compound	space group	theory	result
Li2SrPbSb2	P-3m1, No. 164	r2SCAN shifted to the HSE06 gap with spin–orbit coupling	ordinary index n_o at 589 nm (E ⊥ c) 4.43; refractive index n_c at 589 nm 4.62
CsRbFe2Se4	C2, No. 5	r2SCAN+rVV10 shifted to the HSE06 gap	RI at 589 nm (along b) 2.48; index of refraction at 589 nm approximately perpendicular to the bc-plane 2.55; refractive index at 589 nm at 7° to the c axis 2.90
C6H5IO	P212121, No. 19	r2SCAN+rVV10 shifted to the HSE06 gap	n_a(589 nm) 1.80; RI at 589 nm (along b) 1.91; refractive index n_c at 589 nm 1.96
Cu2ScO4	I41/a, No. 88	r2SCAN shifted to the HSE06 gap	ordinary index n_o at 589 nm (E ⊥ c) 3.09; refractive index n_c at 589 nm 3.79
Li7Ti5O12	P1, No. 1	r2SCAN+U shifted to the HSE06 gap	refractive index at 589 nm normal to the ab plane 2.09; n_a(589 nm) 3.24; refractive index n for 589 nm light polarised nearly perpendicular to (010) 3.28
K3(B12H12)Br	R-3m, No. 166	r2SCAN shifted to the HSE06 gap	ordinary index n_o at 589 nm (E ⊥ c) 1.80; refractive index n_c at 589 nm 1.79
C22H30N4O2	P-1, No. 2	r2SCAN+rVV10 shifted to the HSE06 gap	refractive index at 589 nm at 38° to the c axis 1.57; index of refraction at 589 nm along a principal axis tilted 3° from a 1.82; refractive index at 589 nm in a direction 25° from the b axis 3.54
Ba2BiTaS6	C2/m, No. 12	r2SCAN+rVV10 shifted to the HSE06 gap	RI at 589 nm (along b) 3.98; refractive index n_c at 589 nm 4.17; refractive index n at 589 nm for polarisation normal to (100) 4.69
BaPd2Se4	P21/m, No. 11	r2SCAN+rVV10 shifted to the HSE06 gap	refractive index at 589 nm at 39° to the c axis 4.39; RI at 589 nm (along b) 4.25; index of refraction at 589 nm along a principal axis tilted 19° from a 4.58
Y3TiO5(OH)3	P21/m	r2SCAN shifted to the HSE06 gap	RI at 589 nm (along b) 1.90; index of refraction at 589 nm along a principal axis tilted 33° from a 1.91; refractive index at 589 nm at 18° to the c axis 1.92
K4GaBr7	C2	r2SCAN+rVV10 shifted to the HSE06 gap	RI at 589 nm (along b) 1.72; index of refraction at 589 nm along a principal axis tilted 32° from a 1.73; refractive index at 589 nm at 56° to the c axis 1.73
BaZr(IO3)6	P-1, No. 2	r2SCAN shifted to the HSE06 gap	index of refraction at 589 nm along a principal axis tilted 42° from a 1.97; refractive index at 589 nm in a direction 35° from the b axis 1.99; refractive index at 589 nm at 45° to the c axis 2.05
Ac3MoN5	I4/mcm, No. 140	r2SCAN shifted to the HSE06 gap	ordinary index n_o at 589 nm (E ⊥ c) 2.97; refractive index n_c at 589 nm 3.13
TlMnF4	C2/c, No. 15	r2SCAN+U shifted to the HSE06 gap	index of refraction at 589 nm along a principal axis tilted 7° from a 1.79; RI at 589 nm (along b) 1.81; refractive index at 589 nm nearly normal to the ab plane 1.83
PtGe2Te2Se2	C2/m, No. 12	r2SCAN shifted to the HSE06 gap with spin–orbit coupling	refractive index n at 589 nm for polarisation normal to (100) 4.51; refractive index n_c at 589 nm 3.90; RI at 589 nm (along b) 4.89
sodium hexabromorhenate(IV)	R-3, No. 148	r2SCAN+rVV10 shifted to the HSE06 gap	ordinary index n_o at 589 nm (E ⊥ c) 2.09; refractive index n_c at 589 nm 2.10